Simulation summary

NbSi₄Ti in F222, #22, biaxial ε∥ = +0.5%, (100) plane
functional: revPBE
density of states within about 0.2 eV of the Fermi level: 0.263 states/eV per atom

CuNb in R3̄m, #166
functional: SCAN
density of states within about 0.2 eV of the Fermi level: 0.846 states/eV per atom
mean Fermi velocity: 5.625 10⁵ m/s